Experimentally, BaCoF4 (Cmc21) has a density of 4.98 g/cm³ (single crystal). BaCoF₄ (Cc, #9) was studied in r²SCAN+U, where its shear modulus equals 26.2 GPa, its Young's modulus equals 68.9 GPa, its Poisson ratio equals 0.31, its density equals 5.04 g/cm³, its hydrostatic bulk modulus equals 57.1 GPa and its universal anisotropy index equals 0.81.
Hg₂InCl (Cmcm, #63) was studied in DFT-HSE06, where its calculated band gap with spin-orbit coupling equals 0.00 eV.
Within r²SCAN+rVV10, C₁₄H₁₃IN₂O₃ (P1̄, #2) is found to have an electron density of states mass of 8.6 m_e, an effective density of conduction states at 300 K of 6.3e+20 per cm³, a distance to the next conduction band of 0.02 eV, a hole mass of 4.5 m_e, a hole density of states mass of 6.2 m_e and an effective density of valence states at 300 K of 3.9e+20 per cm³.
RbCeCoF₆ (Imma, #74) was studied in r²SCAN+U, where its electrons per atom (filled shells, Rb 4p) equals 6.0, its band centre from the valence band top (filled shells, Rb 4p) equals -10.58 eV, its electrons per atom (filled shells, Ce 5d) equals 0.9, its band centre from the valence band top (filled shells, Ce 5d) equals -6.02 eV, its electrons per atom (filled shells, Ce 4f) equals 1.2 and its band centre from the valence band top (filled shells, Ce 4f) equals -0.33 eV.
Within DFT-r2SCAN, Ta₄CrMn (P4/mmm, #123) is found to have a Curie temperature of 67 K, a mean field temperature of 104 K, a Curie Weiss temperature of 104 K and a magnon bandwidth of 271 meV.
Within r²SCAN+U+rVV10 shifted to the HSE06 gap, ordered VI₀.₅Br₂.₅ (P1, #1) is found to have a refractive index at 589 nm (at 30° from c) of 2.23, a refractive index at 589 nm (at 27° from b) of 2.31 and a refractive index at 589 nm (at 42° from a) of 2.60.
Within DFT-r2SCAN, Sr₃Pt₂Sn₃ (Cmcm, #63) is found to have a states at Fermi level with spin-orbit coupling of 0.61 per eV per atom.
Within DFT-HSE06, La2Bi4O9 (C2) is found to have a calculated least direct gap of 2.67 eV, a calculated band gap with spin-orbit coupling of 2.49 eV and a calculated least direct gap with spin-orbit coupling of 2.60 eV.
C₁₂H₁₄N₄O₆ (P1̄, #2) was studied in DFT-HSE06, where its calculated band gap equals 3.63 eV.
ordered NbAs₀.₅P₀.₅ (Imm2, #44) was studied in DFT-r2SCAN, where its electrons per atom (filled shells, Nb 4d) equals 4.3, its band centre from the Fermi level (filled shells, Nb 4d) equals -2.70 eV, its electrons per atom (filled shells, As 4s) equals 1.4, its band centre from the Fermi level (filled shells, As 4s) equals -11.65 eV, its electrons per atom (filled shells, As 4p) equals 3.5 and its band centre from the Fermi level (filled shells, As 4p) equals -3.79 eV.
Within r²SCAN + SOC, Ra₂MnTaO₆ (I4/mmm, #139) is found to have a magnetic anisotropy constant of 0.84 MJ/m³ and a magnetic anisotropy energy of 0.74 meV per magnetic atom.
Within r²SCAN+rVV10, AlI₂Cl (Cm, #8) is found to have an energy above hull of 55 meV/atom, a cohesive energy of 3.04 eV/atom, a density of 3.58 g/cm³ and a formation energy with spin-orbit coupling of -1.042 eV/atom.